Computed values

Task: estimate the DFT (r2SCAN) result for Sr2Nb5O9 (#123).
Answer: pressure shift rate of the highest-frequency vibrational mode 8.0 cm-1/GPa, γ_i of the highest-frequency mode 2.24, minimum phonon Gruneisen parameter with a low-frequency cutoff of 50 cm-1 -0.87 and K 196 GPa

Task: estimate the DFT (r2SCAN) result for La3Si2O8Cl (C2/c).
Answer: Si–O nearest-neighbor distance 1.62 Å, La–O nearest-neighbor distance 2.47 Å and La–Cl nearest-neighbor distance 2.92 Å